DFT results

Q: What does r2SCAN give for aluminum vanadate (AlVO4) (Cmcm, #63)?
A: The shear modulus is 76 GPa and the E is 188 GPa.

Q: What does r2SCAN+rVV10 give for Ge1 Hf1 Li2 O5 (P4/nmm, #129)?
A: The shear modulus is 68 GPa and the E is 175 GPa.

Q: What does r2SCAN give for Cr21 K1 S36 (P-3m1, #164)?
A: The ρ is 3.12 g/cm3, the signed distance to the hull of all other phases (positive above) is 73 meV/atom, the cohesion energy is 4.03 eV per atom and the density of states at the Fermi energy is 0.50 per eV per atom.

Task: estimate the r2SCAN result for Be1 Li1 Nb1 O3 (P3m1, #156).
Answer: heat of formation -2.66 eV per atom

Q: What does r2SCAN give for Mg1 O6 Si1 Sm2 (P21/c, #14) (remark: 4f moments left out)?
A: The net magnetic moment μ is 0.00 μB/atom.

Task: estimate the r2SCAN result for GeSiO4 (I-4).
Answer: ρ 2.98 g/cm3, signed distance to the hull of all other phases (positive above) 50 meV/atom and cohesion energy 5.69 eV per atom

Q: What does r2SCAN+rVV10 give for the Be1 Cd1 S2(210) surface (Pna21, #33)?
A: The specific surface energy is 0.64 J m-2.

Task: estimate the r2SCAN result for Gd5 Pb3 (P63/mcm, #193).
Answer: net magnetic moment μ 4.76 μB/atom